First-principles data

According to r2SCAN+U, Na2PbNiO4 in P2/m has a V/N of 11.9 Å^3/atom. According to r2SCAN meta-GGA, Sr2Pt6AlP in R-3m has an ε1 at 633 nm of 4.0 and an ε″(633 nm) of 17.